{"formula": "Br-covered Rh(111) (4.0 Br atoms per nm² on the terrace)", "case": "etch step *RhBr2 + *Br → RhBr3(g) (the Rh is an adatom, and takes Br from the terrace), surface area of 0.99 nm² per cell", "xc": "rev-vdW-DF2//r²SCAN+rVV10", "remark": "not checked against measurements; its electronic state is in doubt; r2SCAN+rVV10's magnetism here may be an artefact; the open-shell product is less sure", "ΔE_rxn (to separated products) [eV]": 4.99, "desorption energy of the gas-phase product from its most stable adsorbed configuration found [eV]": 5.18}
{"formula": "amorphous SiO2 with 4.1 OH per nm²", "case": "reaction O-H* + AlMe2(OiPr) → O-AlMe(OiPr)* + CH4 (AlMe2(OiPr) = isopropoxodimethylaluminium) at a full inhibitor layer of acetic acid (bound by AcOH + OH* → C2H3O2* + H2O; 3.4 per nm²), 1.45 nm² cell", "xc": "ωB97M-V//r²SCAN+rVV10", "remark": "not checked against measurements; one patch of a glass that a learned potential made; the slab has a lower form", "reaction energy to the adsorbed products, relative to the separated reactants [eV]": -2.64}
{"formula": "splitting of SiFN(CH₃)₂* into N(CH₃)₂* and SiF* on the tetragonal WSi₂(112) surface with silicon as the outermost layer", "xc": "RPBE//rev-vdW-DF2", "remark": "not checked against measurements; the surface itself rearranges", "reaction energy with each species adsorbed separately [eV]": -0.22}
{"formula": "the reaction MoOCl* → MoCl* + O* on Si-terminated tetragonal MoSi2(112)", "xc": "r²SCAN+rVV10//rev-vdW-DF2", "remark": "this method puts whole depositions too far uphill", "reaction energy with each species adsorbed separately [eV]": 0.00}